| compound | space group | case | method | remark | result |
|---|---|---|---|---|---|
| alpha-quartz SiO2 | - | Si-site vacancy, charge -1, spin 1/2, about C1 symmetry, nucleus: O with 1 O at 1.44 Å and 1 Si at 1.64 Å, 2.62 Å from the atom with the most spin | HSE06 | this charge is never the stable one | a_iso(¹⁷O) -19.5 MHz; ¹⁷O dipolar hyperfine coupling T (A∥ = a_iso + 2T) -8.32 MHz; oxygen-17 quadrupole coupling constant (QCC) -15.9 MHz; asymmetry parameter of the electric-field-gradient (EFG) tensor 0.32; ∫(ρ↑ − ρ↓) dV over the atom's Voronoi cell 0.044 electrons; integrated s spin density inside the atomic PAW sphere 0.003 electrons |
| monoclinic HfO2 | P21/c | Ti on Hf's site next to interstitial H, charge 0, spin 1/2, about C1 symmetry, nucleus: O with 1 Ti at 2.09 Å and 3 Hf at 2.12 to 2.22 Å, 2.09 Å from the atom with the most spin | HSE06 | - | a_iso(¹⁷O) 1.44 MHz; ¹⁷O dipolar hyperfine coupling T (A∥ = a_iso + 2T) -3.51 MHz; oxygen-17 quadrupole coupling constant (QCC) 0.68 MHz; asymmetry parameter of the electric-field-gradient (EFG) tensor 0.56; ∫(ρ↑ − ρ↓) dV over the atom's Voronoi cell 0.023 electrons; atomic p spin population ρp (PAW sphere) 0.006 electrons |